Computed values

glassy HfO₂–TiO₂ (55 mol% HfO₂, 45 mol% TiO₂)
functional: r2SCAN with HSE06's shift
remark: a learned potential made the glass
theoretical band gap energy by the Tauc method: 4.24 eV
index of refraction at 633 nm: 2.229